crystal	case	theory	remark	C_Q(¹¹⁵In) [MHz]	quadrupole asymmetry parameter η
low-density amorphous structure of InGaZnO4 at 5.53 grams per cubic centimetre	In atom (bonded to 6 O at 2.06 to 2.37 Å), defect-free quenched configuration #3	DFT (r2SCAN)	such values missed their lab check, which had only other elements; a learned potential made the glass	142	0.85